Computed values

At the r²SCAN+U level, PbMnO(BO$_{3}$) [Pnma, #62] shows a rms displacement along one axis at 0 K (Pb) of 0.035 Å, a rms displacement along one axis at 0 K (Mn) of 0.039 Å, a rms displacement along one axis at 0 K (B) of 0.054 Å and a rms displacement along one axis at 0 K (O) of 0.058 Å.